Computed values

| Formula | Space group | Case | Theory | Remark | Result |
|---|---|---|---|---|---|
| IrRh2Ni2Al5 | R3m | - | PBEsol | - | bulk modulus 201 GPa |
| Gd2SCl4 | #15 | - | MACE-MPA-0 (machine-learned potential) | - | volume 24 A^3/atom |
| Zn8S3Se4Te | #156 | gallium replacing zinc (site 2 of 8), site fraction 1/24 | r²SCAN | - | length of lattice vector a 3.979 angstrom; c-axis lattice parameter 26.16 angstrom; ⟨dNN⟩ (dopant site, 4-fold coordination) 2.570 angstrom; ΔV_atom/V_atom 0.908 % |
| intermetallic MnFe5CoNi5 | #99 | - | r²SCAN | doubtful: it relaxed to a cell whose proportions differ from the given one's by over 8% | density of electronic states g(E) within roughly 0.4 eV on either side of the Fermi level 0.677 states/eV per atom; spin polarisation in the vicinity of the Fermi level -55.79 %; largest on-site spin moment 3.524 μ_B |
| intermetallic Mg5ZnGa4 | #123 | neutral missing gallium atom (site 2 of 2), 40-atom cell, chemical potentials of the pure elements | PET-OMat-S (machine-learned potential) | doubtful: it relaxed to a cell whose proportions differ from the given one's by over 8% | ΔEf 0.4 eV |
| HfZrS3Se | C2/m | - | rVV10 | - | volume 24 A^3/atom |
| Ca2CdAsSb | #36 | copper replacing cadmium, site fraction 1/6 | HSE06 | doubtful | substitution energy E_sub 1.0 eV |
| Ba2V5O9 | P4/mmm | neutral O vacancy (site 4 of 4), 32-atom cell | r²SCAN | doubtful | mean radial displacement of the defect's first coordination shell (positive outward) 0.055 angstrom; maximum host-atom displacement 0.169 angstrom |
| intermetallic YPd8Ga4 | #12 | tin replacing gallium, site fraction 1/8 | PBEsol | doubtful: it relaxed to a cell whose proportions differ from the given one's by over 8% | density of electronic states g(E) within roughly 0.4 eV on either side of the Fermi level 0.418 states/eV per atom |
| LaAg4Sn | F-43m | neutral La vacancy, 24-atom cell, from the pure elements | PBEsol | - | ΔEf 1.8 eV |
| Ga2Al3As2Sb3 | #160 | (11-20)-oriented surface, slab thickness = 4.2 Å | PBEsol | - | E_vac − E_CBM 3.8 eV |
| intermetallic Ti3Bi | #5 | neutral bismuth on the titanium site (14-fold site), periodic cell with 32 atoms | HSE06 | - | density of electronic states g(E) within roughly 0.4 eV on either side of the Fermi level 0.609 states/eV per atom |